Relaxed structures from a DFT study of these cases:
- an O vacancy with added S near the interface of amorphous ZrO2 on amorphous Al2O3
- an O vacancy near the interface of amorphous ZrO2 on amorphous Al2O3

They can include metastable forms and reference structures, such as a clean host or a free molecule. Learned potentials proposed many of the starting structures, and made any amorphous part.

A periodic cell (Al52O157SZr40, charge +4), relaxed in r2SCAN:
250
Lattice="11 0 0 0 11 0 0 0 23.5601" pbc="T T T"
Al 3.407 7.116 0.037
O 0.682 4.517 0.135
Zr 10.986 6.559 0.177
Zr 4.601 2.242 0.446
Zr 1.095 9.469 0.363
O 9.597 3.081 0.532
O 6.956 7.227 0.493
O 2.309 0.143 0.557
O 3.762 5.399 0.563
Zr 8.122 1.763 0.854
O 9.958 8.231 1.027
Zr 7.955 8.875 1.08
Zr 4.441 9.992 1.079
O 1.436 7.599 1.445
O 8.532 10.891 1.422
O 4.318 7.761 1.465
O 0.832 1.927 1.646
O 7.42 4.981 1.564
O 6.253 9.796 1.823
Zr 5.376 5.773 1.889
O 4.336 1.04 2.004
O 4.985 3.645 2.031
Zr 10.983 3.775 2.134
O 10.178 5.805 2.106
O 0.644 9.902 2.339
Zr 2.042 0.585 2.747
O 6.988 1.609 2.656
O 3.245 9.831 2.735
O 1.659 4.308 2.964
Zr 10.661 8.087 2.97
O 8.482 8.922 3.123
Zr 8.321 5.334 3.345
Zr 2.977 7.899 3.302
O 3.97 6.127 3.414
O 6.677 6.707 3.36
Zr 7.42 10.733 3.467
Zr 5.197 2.347 3.588
O 9.492 3.583 3.567
O 1.229 7.03 3.991
O 9.092 0.723 4.131
O 3.345 1.5 4.133
O 6.93 3.907 4.2
O 0.969 0.774 4.44
O 9.424 6.951 4.361
Zr 2.672 4.914 4.511
O 6.025 9.528 4.482
O 4.389 3.839 4.74
Zr 8.346 2.463 4.947
Zr 7.492 7.92 4.855
O 10.929 8.978 4.897
O 6.481 1.416 5.207
O 3.417 8.352 5.249
Zr 10.413 10.833 5.455
O 1.766 3.337 5.552
O 8.444 9.723 5.607
O 7.551 5.942 5.654
Zr 2.386 1.39 5.935
Zr 0.049 7.129 5.877
Zr 5.822 4.723 5.963
O 1.712 5.849 6.132
O 10.029 1.897 6.236
Zr 4.814 9.435 6.162
O 10.284 5.2 6.281
O 4.187 0.412 6.43
O 4.268 5.939 6.455
O 7.754 3.416 6.691
O 6.536 8.287 6.667
O 1.356 10.82 6.69
Zr 0.829 4.091 7.148
O 4.924 3.275 7.244
Zr 5.838 1.428 7.426
Zr 8.52 5.201 7.354
O 1.081 8.027 7.445
O 9.334 7.485 7.501
Zr 2.939 6.891 7.599
Zr 7.879 9.626 7.554
O 9.996 10.417 7.567
O 7.819 0.743 7.677
O 1.738 2.3 7.888
O 6.504 5.312 7.974
O 3.767 8.733 8.036
O 5.881 10.317 7.997
Zr 9.603 1.521 8.193
O 10.16 3.598 8.348
Zr 0.881 9.89 8.359
O 1.55 5.449 8.532
O 4.235 1.086 9.109
Zr 5.195 4.279 9.053
O 6.305 2.501 9.238
O 8.905 5.589 9.31
O 4.049 6.07 9.374
O 0.079 0.738 9.516
Zr 9.723 7.48 9.505
O 8.444 9.187 9.543
Zr 4.382 10.081 9.525
O 2.291 10.534 9.721
Zr 2.225 1.773 9.816
O 3.3 3.629 9.788
O 0.134 8.794 10.023
O 8.997 2.149 10.082
Zr 9.805 4.025 10.348
O 2.269 7.424 10.331
Zr 2.149 5.268 10.428
O 5.822 8.384 10.35
O 0.922 3.59 10.594
Zr 5.459 1.828 10.928
O 5.883 10.868 10.862
O 10.803 6.002 10.978
Zr 4.217 7.34 11.001
O 5.547 4.074 11.197
S 7.275 6.202 11.203
O 8.394 7.335 11.237
Zr 7.333 9.509 11.223
Zr 10.16 0.888 11.429
O 3.578 1.581 11.5
O 3.614 9.211 11.455
O 8.069 4.793 11.576
Zr 1.512 9.02 11.604
O 8.268 0.192 11.944
O 1.171 1.423 11.857
O 10.083 2.921 12.201
O 3.327 5.953 12.206
O 10.87 10.08 12.303
Al 0.846 3.173 12.383
Al 6.713 3.952 12.465
O 6.704 2.233 12.633
Al 10.868 6.249 12.748
Al 2.685 1.24 12.986
O 1.144 7.478 12.995
O 0.802 4.816 13.167
O 7.192 8.666 13.157
Al 8.056 1.309 13.442
O 2.05 10.478 13.404
Al 7.502 6.857 13.534
O 2.16 2.89 13.592
O 9.233 6.137 13.642
O 9.805 0.831 13.784
Al 2.743 6.601 13.794
O 4.189 0.674 13.899
O 6.942 4.921 13.953
Al 0.258 10.69 14.04
O 3.476 8.195 14.184
O 8.553 2.816 14.447
Al 3.504 10.004 14.412
O 6.967 0.366 14.513
Al 8.816 4.54 14.535
O 4.519 5.958 14.605
Al 6.898 9.582 14.721
Al 1.508 4.112 14.838
Al 5.46 1.254 14.941
O 0.781 1.204 15.102
Al 10.162 2.102 15.072
O 6.77 7.257 15.138
Al 5.605 4.781 15.26
O 2.02 5.819 15.264
Al 4.84 7.612 15.265
O 5.205 9.483 15.305
O 5.405 3.006 15.369
O 10.611 4.009 15.354
O 10.741 9.685 15.399
O 8.179 9.227 15.875
O 2.949 10.708 15.957
O 8.422 5.293 16.118
O 2.227 3.169 16.201
Al 2.103 1.297 16.26
Al 8.182 7.452 16.316
O 9.568 1.26 16.494
O 9.953 7.165 16.461
Al 9.286 10.461 16.575
O 5.202 0.921 16.729
Al 10.222 5.313 16.747
Al 0.065 8.537 16.709
O 4.303 7.457 16.928
Al 2.256 6.277 17.019
O 5.881 4.895 17.072
Al 4.29 10.379 17.149
Al 5.517 2.625 17.19
O 1.625 7.96 17.34
O 7.254 2.868 17.546
Al 7.646 4.663 17.618
O 0.716 5.545 17.58
O 7.98 0.019 17.842
Al 8.507 1.685 17.808
O 7.314 7.235 17.817
O 10.33 9.76 17.834
O 2.52 1.506 17.939
Al 2.542 3.363 17.977
O 3.178 5.182 18.064
Al 5.577 7.753 18.104
O 9.572 4.389 18.163
O 5.573 9.535 18.151
O 3.019 10.095 18.43
O 4.411 3.155 18.468
Al 4.865 5.003 18.644
Al 2.141 8.681 18.891
Al 6.969 10.227 19.004
O 1.152 3.545 19.123
Al 0.168 5.05 19.28
O 7.598 5.119 19.332
O 9.126 2.076 19.37
O 5.28 6.618 19.388
Al 2.645 0.521 19.498
Al 10.674 10.399 19.461
Al 7.991 6.951 19.556
O 9.724 6.865 19.689
O 0.828 0.662 19.752
Al 8.816 3.851 19.848
O 7.628 8.822 19.789
O 0.674 9.003 19.835
O 1.113 6.258 20.217
O 3.033 7.941 20.192
O 6.659 0.468 20.283
Al 0.944 2.338 20.407
O 5.256 4.43 20.408
O 2.713 2.044 20.465
Al 10.995 7.58 20.624
O 9.402 10.776 20.592
Al 3.909 3.253 20.698
Al 8.246 1.287 20.763
O 10.277 4.239 20.763
O 3.692 10.671 20.806
O 7.833 3.05 21.11
Al 2.662 6.341 21.067
Al 5.675 6.05 21.179
O 7.233 6.923 21.249
O 2.92 4.561 21.41
Al 3.911 8.919 21.411
Al 5.241 0.296 21.478
Al 7.18 8.657 21.492
O 5.025 2.238 21.644
O 5.612 9.379 21.69
Al 6.369 3.418 21.909
O 4.313 6.953 21.952
O 0.401 2.401 22.109
O 0.053 8.097 22.322
Al 9.473 10.6 22.357
O 8.417 0.991 22.52
Al 10.308 3.848 22.577
O 6.306 5.033 22.589
O 8.341 9.275 22.633
O 1.951 6.408 22.754
O 9.36 5.498 22.937
O 3.095 8.905 23.079
O 0.022 10.952 23.072
Al 2.453 4.558 23.181
O 5.085 0.341 23.251
O 2.727 2.778 23.448
Al 1.236 1.519 23.48
Al 7.682 5.717 23.478
O 6.562 2.677 23.556

A periodic cell (Al52O157SZr40, charge +3, net moment 1 μB), relaxed in r2SCAN:
250
Lattice="11 0 0 0 11 0 0 0 23.5601" pbc="T T T"
Al 3.427 7.111 0.023
O 0.694 4.519 0.13
Zr 10.999 6.56 0.178
Zr 4.609 2.245 0.446
Zr 1.101 9.472 0.363
O 2.311 0.146 0.546
O 9.603 3.084 0.526
O 3.777 5.393 0.549
O 6.975 7.225 0.492
Zr 8.123 1.771 0.847
O 9.965 8.233 1.024
Zr 7.963 8.877 1.078
Zr 4.444 9.993 1.068
O 1.441 7.599 1.438
O 8.54 10.9 1.413
O 4.329 7.756 1.455
O 0.839 1.934 1.644
O 7.425 4.979 1.578
O 6.256 9.797 1.809
Zr 5.378 5.769 1.899
O 4.334 1.04 2
O 4.988 3.645 2.034
Zr 10.99 3.786 2.144
O 10.19 5.81 2.107
O 0.641 9.905 2.33
O 6.974 1.609 2.633
Zr 2.041 0.588 2.748
O 3.238 9.83 2.708
O 1.655 4.312 2.988
Zr 10.661 8.089 2.975
O 8.482 8.931 3.121
Zr 2.975 7.895 3.29
Zr 8.319 5.339 3.371
O 3.963 6.12 3.404
O 6.672 6.707 3.37
Zr 7.417 10.745 3.456
Zr 5.194 2.347 3.598
O 9.497 3.585 3.573
O 1.229 7.037 3.994
O 3.331 1.512 4.128
O 9.076 0.721 4.156
O 6.94 3.916 4.208
O 0.966 0.764 4.44
O 9.424 6.961 4.361
Zr 2.682 4.915 4.541
O 6.041 9.549 4.483
O 4.399 3.839 4.748
Zr 7.49 7.931 4.872
O 10.932 8.984 4.894
Zr 8.353 2.475 4.975
O 6.479 1.431 5.193
O 3.43 8.389 5.203
Zr 10.41 10.828 5.475
O 1.763 3.343 5.57
O 8.467 9.689 5.635
O 7.568 5.954 5.67
Zr 2.367 1.394 5.943
Zr 0.047 7.127 5.887
Zr 5.832 4.751 5.972
O 1.698 5.849 6.139
O 10.042 1.919 6.241
Zr 4.807 9.458 6.161
O 10.269 5.209 6.284
O 4.175 0.438 6.417
O 4.251 5.96 6.409
O 7.735 3.426 6.704
O 6.528 8.307 6.676
O 1.333 10.834 6.711
Zr 0.802 4.094 7.17
O 4.926 3.31 7.259
Zr 5.838 1.46 7.43
Zr 8.533 5.197 7.42
O 1.109 8.04 7.407
Zr 2.934 6.893 7.604
O 9.345 7.435 7.596
Zr 7.867 9.652 7.58
O 9.982 10.422 7.572
O 7.827 0.768 7.654
O 1.716 2.314 7.9
O 6.494 5.348 7.963
O 3.766 8.746 7.999
O 5.874 10.363 7.976
Zr 9.61 1.542 8.209
O 10.107 3.636 8.355
Zr 0.847 9.868 8.376
O 1.56 5.441 8.536
O 4.215 1.116 9.094
Zr 5.23 4.293 9.074
O 6.315 2.498 9.238
O 4.062 6.073 9.345
O 8.798 5.552 9.403
O 0.084 0.729 9.508
Zr 4.369 10.103 9.508
Zr 9.615 7.449 9.617
O 8.441 9.264 9.568
O 2.278 10.517 9.714
Zr 2.235 1.767 9.816
O 3.328 3.64 9.817
O 0.109 8.753 10.016
O 9.013 2.119 10.095
O 5.758 8.519 10.197
O 2.287 7.419 10.299
Zr 9.755 4.016 10.448
Zr 2.175 5.27 10.434
O 0.922 3.614 10.606
O 5.84 10.905 10.879
Zr 5.458 1.859 10.956
O 10.73 6.059 11.004
Zr 4.27 7.363 10.956
O 5.609 4.064 11.205
O 8.135 7.415 11.207
Zr 7.287 9.556 11.229
S 6.927 6.328 11.301
Zr 10.174 0.848 11.429
O 3.591 1.584 11.504
O 3.608 9.201 11.46
Zr 1.515 8.988 11.591
O 1.221 1.385 11.816
O 8.245 0.219 11.941
O 8.354 4.428 11.886
O 10.169 2.768 12.248
O 3.355 5.976 12.184
O 10.87 10.05 12.309
Al 0.889 3.142 12.367
Al 6.799 3.934 12.466
O 6.61 2.207 12.725
Al 10.851 6.255 12.77
Al 2.692 1.214 12.978
O 1.163 7.46 12.991
O 0.782 4.798 13.14
O 7.152 8.729 13.176
O 2.045 10.458 13.404
Al 8.04 1.298 13.454
Al 7.476 6.895 13.507
O 2.185 2.881 13.58
O 9.217 6.227 13.67
O 9.764 0.756 13.834
Al 2.773 6.596 13.785
O 4.185 0.653 13.902
O 6.913 4.917 13.982
Al 0.253 10.667 14.045
O 3.49 8.197 14.193
O 8.556 2.808 14.438
Al 8.755 4.556 14.439
Al 3.491 9.998 14.417
O 6.966 0.365 14.552
O 4.495 5.956 14.623
Al 1.498 4.102 14.82
Al 6.888 9.59 14.756
Al 5.462 1.276 14.912
Al 10.157 2.097 15.046
O 0.787 1.204 15.068
O 6.754 7.276 15.13
O 2.009 5.812 15.245
O 10.628 3.993 15.334
Al 5.589 4.774 15.255
Al 4.842 7.609 15.275
O 5.371 3.009 15.389
O 5.191 9.491 15.363
O 10.761 9.668 15.414
O 8.193 9.217 15.88
O 2.934 10.702 15.957
O 8.427 5.278 16.087
Al 2.099 1.293 16.244
O 2.226 3.166 16.189
Al 8.193 7.43 16.291
O 9.601 1.265 16.5
O 9.96 7.145 16.465
Al 9.303 10.462 16.561
O 5.196 0.917 16.718
Al 10.223 5.277 16.706
Al 0.062 8.518 16.721
O 4.308 7.454 16.938
Al 2.245 6.26 17.002
O 5.882 4.899 17.07
Al 4.315 10.354 17.11
Al 5.509 2.608 17.194
O 1.627 7.943 17.341
O 7.25 2.862 17.543
Al 7.651 4.659 17.594
O 0.712 5.522 17.561
O 7.989 0.025 17.826
Al 8.52 1.69 17.793
O 7.327 7.229 17.803
O 10.329 9.751 17.837
O 2.506 1.508 17.929
Al 2.531 3.361 17.964
O 9.571 4.373 18.143
O 3.179 5.175 18.05
Al 5.593 7.749 18.097
O 5.589 9.529 18.154
O 3.04 10.089 18.414
O 4.407 3.15 18.482
Al 4.871 5.007 18.632
Al 2.16 8.677 18.878
Al 6.985 10.227 18.988
O 1.151 3.544 19.124
Al 0.161 5.053 19.265
O 7.609 5.12 19.314
O 9.133 2.072 19.362
O 5.287 6.617 19.383
Al 2.656 0.514 19.478
Al 8.011 6.949 19.537
Al 10.682 10.392 19.458
O 0.839 0.652 19.75
O 9.745 6.854 19.677
Al 8.817 3.847 19.833
O 7.657 8.826 19.774
O 0.69 8.998 19.827
O 1.127 6.25 20.205
O 3.043 7.938 20.187
O 6.67 0.463 20.273
Al 0.957 2.329 20.4
O 5.275 4.431 20.402
O 2.723 2.035 20.455
Al 0.013 7.574 20.616
O 9.414 10.778 20.591
Al 3.926 3.246 20.661
Al 8.252 1.287 20.753
O 10.271 4.245 20.757
O 3.702 10.666 20.795
O 7.832 3.047 21.094
Al 2.676 6.335 21.055
Al 5.695 6.052 21.168
O 7.247 6.93 21.227
O 2.938 4.554 21.394
Al 3.923 8.918 21.401
Al 5.249 0.298 21.468
Al 7.197 8.662 21.474
O 5.033 2.236 21.625
O 5.626 9.379 21.679
Al 6.37 3.424 21.892
O 4.33 6.951 21.942
O 0.41 2.404 22.101
O 0.061 8.09 22.315
Al 9.476 10.606 22.356
O 8.42 0.997 22.512
Al 10.316 3.852 22.571
O 6.33 5.039 22.579
O 8.348 9.278 22.628
O 1.967 6.405 22.743
O 9.369 5.499 22.941
O 3.107 8.903 23.071
O 0.026 10.953 23.07
O 5.088 0.344 23.242
Al 2.465 4.556 23.166
O 2.735 2.778 23.442
Al 1.242 1.524 23.478
O 6.563 2.685 23.543
Al 7.695 5.707 23.495

A periodic cell (Al52O157SZr40, charge +4), relaxed in r2SCAN:
250
Lattice="11 0 0 0 11 0 0 0 23.5601" pbc="T T T"
O 6.602 2.67 0.011
Al 3.502 7.111 0.008
O 0.706 4.522 0.122
Zr 10.992 6.554 0.174
Zr 1.143 9.476 0.314
O 2.356 0.135 0.539
Zr 4.639 2.231 0.463
O 9.641 3.063 0.52
O 6.903 7.219 0.469
O 3.821 5.399 0.561
Zr 8.161 1.737 0.841
O 9.855 8.127 1.035
Zr 7.919 8.866 1.085
Zr 4.429 9.997 1.099
O 8.545 10.864 1.397
O 7.458 4.994 1.527
O 1.351 7.649 1.456
O 4.308 7.762 1.491
O 0.863 1.901 1.635
Zr 5.426 5.747 1.897
O 6.232 9.793 1.854
O 4.319 1.023 2.023
O 5.024 3.622 2.021
Zr 0.002 3.747 2.114
O 10.2 5.723 2.081
O 0.603 9.963 2.262
O 6.977 1.582 2.591
Zr 2.05 0.586 2.767
O 3.221 9.81 2.78
O 1.715 4.262 2.907
Zr 10.687 8.175 2.917
O 8.476 8.955 3.132
Zr 8.4 5.342 3.299
O 6.719 6.682 3.349
Zr 3.033 7.865 3.342
O 4.006 6.098 3.429
Zr 7.4 10.753 3.475
Zr 5.219 2.31 3.593
O 9.555 3.569 3.581
O 1.254 7.021 3.934
O 7.007 3.884 4.137
O 9.101 0.676 4.171
O 3.341 1.536 4.158
O 9.491 6.97 4.311
O 1 0.717 4.478
Zr 2.707 4.809 4.472
O 6.046 9.521 4.508
O 4.479 3.878 4.667
Zr 7.529 7.924 4.85
O 0.008 9.01 4.851
Zr 8.401 2.459 4.959
O 6.537 1.377 5.13
O 3.48 8.17 5.329
Zr 10.413 10.801 5.512
O 1.758 3.299 5.562
O 7.637 5.962 5.633
Zr 0.17 7.108 5.744
O 8.513 9.608 5.696
Zr 6.003 4.672 5.861
Zr 2.391 1.349 5.979
O 1.78 5.811 6.071
Zr 4.841 9.379 6.202
O 10.063 1.901 6.265
O 4.202 0.353 6.407
O 10.318 5.33 6.382
O 7.811 3.486 6.628
O 6.519 8.218 6.656
O 4.284 5.626 6.776
O 1.321 10.823 6.785
O 4.98 3.124 7.013
Zr 0.825 4.098 7.155
O 1.066 7.974 7.38
Zr 5.831 1.343 7.478
Zr 8.551 5.321 7.478
Zr 2.946 6.861 7.598
Zr 7.891 9.482 7.648
O 9.958 10.394 7.614
O 7.8 0.728 7.694
O 1.779 2.345 7.915
O 6.546 5.266 7.884
O 9.024 7.506 7.855
O 3.751 8.697 8.044
O 5.872 10.243 8.002
Zr 9.569 1.52 8.208
O 10.115 3.664 8.382
Zr 0.776 9.759 8.393
O 1.686 5.356 8.523
Zr 4.994 4.317 8.662
O 4.175 1.065 9.054
O 6.147 2.646 9.256
O 0.06 0.751 9.521
O 8.669 5.543 9.508
O 4.07 6.057 9.452
Zr 4.34 10.063 9.542
O 8.392 9.319 9.692
O 2.208 10.468 9.716
Zr 2.15 1.688 9.814
Zr 9.4 7.449 9.939
O 3.478 3.561 9.981
O 8.954 2.112 10.079
O 0.044 8.683 10.055
O 5.726 8.448 10.283
Zr 9.707 4.021 10.401
O 2.257 7.38 10.352
Zr 2.228 5.218 10.465
O 0.96 3.581 10.575
O 5.825 10.966 10.801
Zr 5.3 1.89 10.914
S 6.393 5.055 11.043
O 10.671 5.966 11.053
Zr 4.213 7.37 11.05
Zr 7.205 9.507 11.296
Zr 10.108 0.882 11.421
O 3.477 1.398 11.463
O 3.556 9.221 11.466
O 7.779 4.311 11.554
O 8.208 7.503 11.627
Zr 1.456 8.997 11.593
O 1.108 1.394 11.875
O 5.49 4.01 11.892
O 8.231 0.193 11.975
O 10.096 2.933 12.184
O 3.325 5.929 12.222
O 10.812 10.08 12.313
Al 0.854 3.161 12.352
Al 10.904 6.238 12.787
O 6.379 1.91 12.876
Al 2.624 1.177 12.985
O 1.166 7.471 13.004
Al 6.91 3.576 13.061
O 0.836 4.793 13.168
O 6.944 8.82 13.243
Al 7.669 7.061 13.324
O 1.992 10.441 13.412
Al 8.007 1.14 13.471
O 2.176 2.86 13.557
O 9.323 6.178 13.68
O 9.778 0.895 13.805
Al 2.781 6.607 13.811
O 4.127 0.635 13.892
O 7.015 5.122 13.955
Al 0.229 10.683 14.028
O 8.313 2.96 14.13
O 3.498 8.22 14.164
Al 3.453 10.006 14.428
Al 8.835 4.643 14.528
O 4.495 6.011 14.602
O 7.021 0.327 14.684
Al 5.505 1.342 14.705
Al 1.56 4.105 14.792
Al 6.838 9.563 14.867
O 0.791 1.196 15.093
Al 10.233 2.111 15.064
O 6.795 7.331 15.107
O 5.517 3.126 15.205
Al 5.677 4.939 15.23
O 10.524 3.955 15.301
O 2.015 5.816 15.258
Al 4.848 7.646 15.267
O 5.138 9.509 15.435
O 10.701 9.704 15.389
O 8.187 9.223 15.941
O 2.892 10.69 15.966
O 8.445 5.325 16.137
O 2.213 3.17 16.175
Al 2.123 1.293 16.25
Al 8.186 7.441 16.302
O 9.492 1.318 16.425
O 9.967 7.189 16.477
O 5.16 1 16.551
Al 9.268 10.493 16.574
Al 0.064 8.574 16.711
Al 10.216 5.35 16.773
O 4.303 7.439 16.93
Al 5.538 2.663 17.028
O 5.905 4.974 17.034
Al 2.263 6.296 17.011
Al 4.344 10.406 17.058
O 1.629 7.983 17.327
O 7.259 2.917 17.478
Al 7.635 4.709 17.627
O 0.723 5.556 17.573
O 7.984 0.052 17.849
Al 8.48 1.721 17.785
O 7.333 7.22 17.819
O 10.361 9.834 17.82
O 2.514 1.517 17.927
Al 2.576 3.367 17.954
O 3.157 5.205 18.074
Al 5.589 7.76 18.091
O 5.608 9.552 18.127
O 9.583 4.413 18.175
O 4.439 3.186 18.278
O 3.091 10.111 18.416
Al 4.85 4.994 18.593
Al 2.181 8.71 18.865
Al 6.984 10.233 19.004
O 1.176 3.553 19.108
O 9.127 2.085 19.341
Al 0.196 5.052 19.281
O 7.603 5.118 19.355
O 5.296 6.612 19.366
Al 2.692 0.535 19.472
Al 10.712 10.423 19.458
Al 8.009 6.961 19.555
O 9.74 6.881 19.695
O 0.875 0.67 19.77
Al 8.836 3.855 19.842
O 7.648 8.828 19.786
O 0.699 9.012 19.81
O 1.119 6.259 20.245
O 3.039 7.954 20.19
O 6.678 0.473 20.291
O 5.203 4.413 20.347
O 2.767 2.074 20.423
Al 0.987 2.352 20.396
Al 0.014 7.601 20.619
O 9.433 10.778 20.587
Al 8.277 1.279 20.746
Al 3.9 3.284 20.81
O 10.303 4.226 20.756
O 3.705 10.692 20.819
O 7.867 3.038 21.108
Al 5.694 6.024 21.119
Al 2.671 6.357 21.083
O 7.247 6.922 21.247
Al 3.931 8.935 21.39
Al 5.267 0.29 21.49
O 2.9 4.581 21.458
Al 7.192 8.655 21.485
O 5.042 2.248 21.69
O 5.628 9.383 21.666
Al 6.422 3.381 21.935
O 4.345 6.939 21.922
O 0.453 2.405 22.101
O 0.071 8.124 22.326
Al 9.491 10.584 22.356
O 8.442 0.983 22.506
O 6.326 5.012 22.532
Al 10.339 3.844 22.564
O 8.342 9.271 22.638
O 1.99 6.446 22.796
O 9.372 5.493 22.916
O 3.15 8.902 23.074
O 0.051 10.953 23.052
Al 2.476 4.573 23.221
O 5.128 0.324 23.27
Al 7.684 5.737 23.427
Al 1.275 1.514 23.47
O 2.769 2.784 23.454
